Calculated properties

Crystal, Space group, System, Functional, Paramagnet's lasting local moment along one axis by DMFT on the frontier bands [μB]
LaVO3, Pnma, "bands: r2scan, kelvin: 600", "r²SCAN+DMFT on the frontier bands at 600 K, paramagnetic", 2